| Compound | Case | Functional | Remark | Result |
|---|---|---|---|---|
| benzotriazole adsorbed on amorphous SiO2 with 2.1 OSiMe3 and 2.1 OH per nm² | coverage 0.69 per nm², intact | rev-vdW-DF2//r2SCAN+rVV10 | not checked against measurements; distant slab atoms move, so it may depend on the cell's size; one small patch, and a learned potential made the glass; the surface is metastable, as it has a lower form | binding energy to the surface (negative if bound) -0.81 eV |
| Fe(acac)3 adsorbed on bare Cu(111) | coverage 0.67 per nm², intact | rev-vdW-DF2 | the same calculation in r2SCAN+rVV10 missed its lab check; partly dissociated, with a bond stretched by over 18% | binding energy to the surface (negative if bound) -1.65 eV |
| HCOOH adsorbed on bare AlN(10-10) | coverage 1.08 per nm², intact | r2SCAN+rVV10 | not checked against measurements; at best metastable, as a reacted form is lower in r2SCAN+rVV10 | binding energy to the surface (negative if bound) -2.48 eV |
| trisilylamine adsorbed on bare amorphous InGaZnO4 | coverage 0.86 per nm², intact | r2SCAN+rVV10 | not checked against measurements; one small patch, and a learned potential made the glass; at best metastable, as a reacted form is lower in r2SCAN+rVV10 | binding energy to the surface (negative if bound) -1.90 eV |
| acetylacetone (enol) adsorbed on aminated monoclinic HfO2(001), with 3.8 bridging NH2 and 3.8 bridging OH per nm² | coverage 0.95 per nm², intact | ωB97M-V//r2SCAN+rVV10 | not checked against measurements; the surface is metastable, as it has a lower form; at best metastable, as a reacted form is lower in r2SCAN+rVV10 | binding energy to the surface (negative if bound) -0.93 eV |
| SiI3OH* on Si-terminated t-WSi2(112) | - | RPBE//rev-vdW-DF2 | the same calculation in rev-vdW-DF2 missed its lab check | ΔE_ads (negative for stable adsorption) 0.14 eV; formation energy (gas-phase reference states: H2O, SiH4, HI, H2) -2.28 eV |
| HexSH adsorbed on bare Ru(0001) | coverage 0.99 per nm², intact | r2SCAN+rVV10 | this method missed its lab check; at best metastable, as a reacted form is lower in r2SCAN+rVV10 | binding energy to the surface (negative if bound) -2.32 eV |
| CH3CCH* on Co/Si-terminated CoSi2(110) | - | RPBE//rev-vdW-DF2 | the same calculation in rev-vdW-DF2 missed its lab check | ΔE_ads (negative for stable adsorption) -1.69 eV; ΔE_f [CH4(g)/H2(g) reference] 3.27 eV |
| InMe3 adsorbed on a free monolayer of h-BN | coverage 0.74 per nm², intact | HSE06-D3//r2SCAN+rVV10 | not checked against measurements | binding energy to the surface (negative if bound) -0.61 eV |
| tBuCOOH adsorbed on β-Si3N4(0001) with 6.0 NH2 and 6.0 NH per nm² | coverage 0.67 per nm², intact | ωB97M-V//r2SCAN+rVV10 | not checked against measurements | binding energy to the surface (negative if bound) -0.81 eV |
| SiMe4 adsorbed on Si(100)-(2×1), with one H on each dimer atom | coverage 0.85 per nm², intact | RPBE-D3//r2SCAN+rVV10 | not checked against measurements | binding energy to the surface (negative if bound) -0.30 eV |
| tBuNHNH2 adsorbed on hydroxylated α-Al2O3(0001), with 15.3 bridging OH per nm² | coverage 0.73 per nm², intact | r2SCAN+rVV10 | not checked against measurements | binding energy to the surface (negative if bound) -0.91 eV |
| N2H4 adsorbed on Mo(110) precovered with 7.1 F per nm² | 1.12 nm² cell | RPBE//rev-vdW-DF2 | the same calculation in rev-vdW-DF2 missed its lab check on clean surfaces; the layer rearranges into a higher form than its reference, and a lower one may exist | ΔE_ads (negative for stable adsorption) -0.81 eV; adsorption energy penalty vs. the clean surface (positive = weaker binding) 0.10 eV |
| pyrrole adsorbed on bare Ir(111) | coverage 0.98 per nm², intact | rev-vdW-DF2 | the same calculation in r2SCAN+rVV10 missed its lab check | binding energy to the surface (negative if bound) -1.74 eV |
| ZnCl2 adsorbed on bare β-Ga2O3(010) | coverage 0.73 per nm², intact | ωB97M-V//r2SCAN+rVV10 | not checked against measurements; the surface is metastable, as it has a lower form; at best metastable, as a reacted form is lower in r2SCAN+rVV10 | binding energy to the surface (negative if bound) -3.01 eV |
| HMe-amd adsorbed on Si-terminated NiSi2(111) | HMe-amd: N,N'-dimethylacetamidine | optB88-vdW//rev-vdW-DF2 | the same calculation in rev-vdW-DF2 missed its lab check | ΔE_ads (negative for stable adsorption) -1.49 eV; formation energy (gas-phase references: CH4, NH3, H2) 3.00 eV |